Crystal	Space group	Functional	Result
LaScGa2Al2	P-3m1	r2SCAN meta-GGA	D(E<sub>F</sub>) 0.54 per eV per atom
Ta4Nb2Ge3C3	C2/c	r2SCAN meta-GGA	ρλ along the worst axis 16.3 ×10⁻¹⁶ Ω m²
rhombohedral InBiTl<sub>2</sub>Br<sub>6</sub>	R3, #146	r2SCAN+rVV10	shear modulus G 3.0 GPa; Young modulus 8.1 GPa; Poisson's ratio ν 0.38; density 5.68 g/cc; B 5.5 GPa; universal elastic anisotropy index 9.6
SmBr3	Cmcm	r2SCAN+rVV10	bulk modulus 26 GPa